First-principles data

Compound & Space group & Functional & Remark & Result \\
\hline
ordered Mg0.4Cd0.4Hg0.2Te0.2Se0.8 & #5 & DFT (r2SCAN) & - & mean distance from Te to its 4 nearest neighbours 2.794 Å; mean distance from Se to its 4 nearest neighbours 2.638 Å \\
BiNbO4 (bismuth niobate) & #31 & DFT (LDA) & doubtful & mean electron mass 1.02 m_e \\